Crystal  Symmetry  Case  Method  Remark  Result
GaN  -  Hᵢ-Si_Ga complex, charge 0, Cs symmetry, local vibrational mode: the 3rd highest of 11  DFT (r2SCAN)  -  isotope shift of the harmonic wavenumber (D in place of the defect's H) -360.8 cm-1; harmonic H/D wavenumber ratio (D in place of the defect's H) 1.366; isotope shift of the harmonic wavenumber (¹⁵N in place of ¹⁴N at an N 1.82 Å from the defect's Si) -1.3 cm-1
Al + Sc system (two neutral atoms in free space)  -  lowest electronic state found, relative to the separate atoms  scalar-relativistic r2SCAN  not checked against measurements  interaction energy (1 Å apart) 74.30 eV; interaction energy (1.1 Å apart) 48.93 eV; interaction energy (1.2 Å apart) 31.52 eV; interaction energy (1.3 Å apart) 20.48 eV; interaction energy (1.4 Å apart) 13.49 eV; interaction energy (1.5 Å apart) 8.994 eV
amorphous gallium zinc oxide with an atomic Ga:Zn ratio of 1:1  -  O atom (bonded to 2 Ga and 1 Zn; 3.44 Å from the defect) at an O vacancy (charge +2; the missing O was bonded to 1 Ga and 2 Zn; nearest metals Ga at 1.8 Å, Zn at 2.1 Å, Zn at 2.2 Å, Ga at 3.2 Å and Zn at 3.5 Å)  DFT (r2SCAN)  not checked against measurements; a learned potential made the glass; without the cell's charged background, about 0.2 eV higher per unit of positive charge; with the core hole its sign may differ  initial-state O 1s binding-energy shift (relative to its element's mean in the defect-free film) -0.40 eV; initial-state O 1s binding-energy shift (relative to the same atom without the defect) -0.01 eV
amorphous InGaZnO4  -  O atom (bonded to 2 In, 1 Ga and 1 Zn; to 1 In, 1 Ga and 1 Zn without the defect; 2.84 Å from the defect) at interstitial H (charge -1; as H on metal; nearest metals Ga at 1.6 Å, Zn at 2.9 Å, Ga at 3.2 Å, In at 3.2 Å and Ga at 3.3 Å)  HSE06 on r2SCAN geometries  such values missed their lab check; a learned potential made the glass; usually not the lowest form at this charge  quadrupole coupling C_Q of ¹⁷O 4.75 MHz
entrance-channel complex of the gas-phase MoCl₅ + Si(OH)₂(OSiH₃)₂ → Mo(OSi(OH)(OSiH₃)₂)Cl₄ + HCl reaction  -  doublet; second reactant: a molecular model of a geminal silanol; surface modeled: silica  ωB97M-V//ωB97X-D3(BJ)  not checked against measurements  enthalpy at 298 K relative to the separated reactants -72.0 kJ/mol
wurtzite-type AlN(0001) capacitor with Nb-terminated NbN(111) electrodes at zero bias  -  8 cation planes thick, rock-salt NbN strained to fit the film, abrupt single-domain model  r2SCAN+rVV10  not checked against measurements  mean out-of-plane polar cation-anion offset in the bulk 0.59 Å
IrSn2  Fm-3m  r2SCAN structure  hybrid DFT (HSE06)  -  mean Fermi velocity 9.95 ×10⁵ m/s
aqueous cleavage of the Si-C bond of Si(OH)3-C2H5 (a cluster model of a low-k film, as made or after a plasma) by OH⁻  -  3 further explicit waters, etchant at 1 mol/L, associative path  ωB97M-V/C-PCM//B3LYP-D4  this method missed its lab check; the change with temperature is unreliable  log10 of the Eyring rate per bond in s⁻¹ (80 °C, 1 mol/L of etchant) -7.9
LuNiP  P63/mmc  r2SCAN structure  r2SCAN + Boltzmann transport with a constant mean free path  not checked against measurements  transverse orbital magnetoresistance Δρ/ρ (averaged over three axes, with field times mean free path at 100 T nm) 0.41 %; transverse orbital magnetoresistance Δρ/ρ (averaged over three axes, with field times mean free path at 1000 T nm) 12 %; longitudinal orbital magnetoresistance Δρ/ρ (averaged over three axes, with field times mean free path at 100 T nm) 0.11 %; longitudinal orbital magnetoresistance Δρ/ρ (averaged over three axes, with field times mean free path at 1000 T nm) 3.6 %
amorphous In-Ga-Zn-O (In:Ga:Zn = 3:1:2)  -  O atom (bonded to 1 Ga and 3 Zn; 3.06 Å from the defect) at an O vacancy (charge 0; the missing O was bonded to 1 In, 1 Ga and 2 Zn; nearest metals Ga at 1.7 Å, In at 1.9 Å, Zn at 2.4 Å, Zn at 2.9 Å and Zn at 2.9 Å)  DFT (r2SCAN)  such values missed their lab check; a learned potential made the glass; includes a lasting rearrangement of the glass  quadrupole coupling C_Q of ¹⁷O 3.15 MHz; field-gradient asymmetry η 0.62
amorphous indium zinc oxide with an atomic In:Zn ratio of 1:3  -  In atom (bonded to 6 O; 3.97 Å from the defect) at an O vacancy holding two H (charge +2; as one H on metal and a hydroxyl; the missing O was bonded to 1 In and 3 Zn; nearest metals Zn at 2.0 Å, Zn at 2.3 Å, Zn at 2.4 Å, In at 2.4 Å and Zn at 3.2 Å)  LAK on r2SCAN geometries  such values missed their lab check, which had only other elements; a learned potential made the glass  quadrupole coupling C_Q of ¹¹⁵In -98 MHz
CH₃C(C)CH(ads) on TaSi₂(101̄2) with Si termination  -  -  rev-vdW-DF2  -  net Bader charge on the adsorbate -2.15 e; work function change on adsorption (one adsorbate per 1.53 nm²) -0.33 eV; highest harmonic wavenumber of the adsorbate 3025 cm-1
HfO₂/nitrided-SiO₂ gate stack on Si(001)  -  O atom (bonded to 2 Si at 1.64 to 1.69 Å with an angle of 144°; 3.4 Å from the defect's centre; 1.2 Å into the amorphous SiO2 from the Si/SiO2 interface at the channel's lower face) at a Si dangling bond (backed by three Si) (charge 0; spin moment 1 μB; 0.5 Å into the Si from the Si/SiO2 interface at the channel's lower face) in a stack  hybrid DFT (HSE06)  one small model of the interface  intrinsic-atomic-orbital (IAO) charge of O (ground state) -0.89 e
*CH₃C(CH)NH₂ → *CH₃C(CH)NH + *H on CoSi₂(111) (Si-terminated)  -  -  harmonic transition-state theory on r2SCAN+rVV10//rev-vdW-DF2  the same calculation in rev-vdW-DF2 missed its lab check on barriers  log10 of the forward rate constant in s⁻¹ (200 °C) 5.4; log10 of the forward rate constant in s⁻¹ (300 °C) 6.6; log10 of the forward rate constant in s⁻¹ (400 °C) 7.4; log10 of the backward rate constant in s⁻¹ (300 °C, per site at unit coverages) -0.3
freestanding (111)-oriented HfO₂ thin film 8 cation layers thick, cut from the ferroelectric orthorhombic Pca2_1 phase  -  polar axis c, with 1 × (F⁻ added on the positive face and O replaced by F on the negative face) per 45 Å² cell  LDA on r2SCAN+rVV10 geometries  not checked against measurements  surface energy (mean of both faces, relative to the crystal and free HF and H2O at 0 K) 1.04 J/m2; energy relative to the bulk monoclinic (P21/c) phase and free HF and H2O at 0 K 230.8 meV per cation; energy of the crystal that it was cut from relative to the bulk monoclinic (P21/c) phase 48.6 meV per cation; energy change from the bare film (per pair of charges put on the faces, taking up HF and giving off H2O, negative if favorable) -4.183 eV; vacuum level at the polarization's positive face minus that at its negative face 0.73 eV
Al-doped polar orthorhombic Hf₀.₇₅Zr₀.₂₅O₂ (Pca2₁) with Al on 12.5% of cation sites and charge-compensating vacancies on 3.12% of O sites  -  stress-free, one quasi-random Hf21Zr7Al4O62 cell, single domain, axis 1 the long one and 3 along the polarization as counted from fluorite  r2SCAN+rVV10  not checked against measurements  elastic constant C11 270 GPa; elastic constant C22 370 GPa; elastic constant C33 350 GPa; elastic constant C23 124 GPa; elastic constant C13 69 GPa; elastic constant C12 114 GPa